α-cristobalite SiO2(101) with 4.9 Si-H per nm², etch step (*O)3SiH + HF(g) + H2O(g) → (*O)3SiF + H2(g) + H2O(g) (HF replacing H, with H2O as the proton's relay), 1.63 nm² slab model | HSE06-D3(BJ)//r2SCAN+rVV10 (remark: not checked against measurements) | co-adsorption energy of both molecules before reaction (negative if bound): -0.76 eV | reaction energy (from the separated reactants to the separated products): -1.32 eV | reaction energy (from the separated reactants to the adsorbed products, before desorption): -1.57 eV | desorption energy of both gaseous products: 0.25 eV